Computed values

| Compound | Symmetry | System | Theory | Minimum interatomic distance r_min for Pt-Pt pairs [Å] | Minimum interatomic distance r_min for Pt-Ni pairs [Å] | Minimum interatomic distance r_min for Pt-Al pairs [Å] | Minimum interatomic distance r_min for Ni-Ni pairs [Å] | Minimum interatomic distance r_min for Ni-Al pairs [Å] | Minimum interatomic distance r_min for Al-Al pairs [Å] |
|---|---|---|---|---|---|---|---|---|---|
| NiAl | Pm-3m | randomly placed Pt atoms on Ni sites, 6.1 per 100 lattice sites, or 12% of the Ni sites | GGA-PBEsol | 2.89 | 2.81 | 2.51 | 2.79 | 2.42 | 2.71 |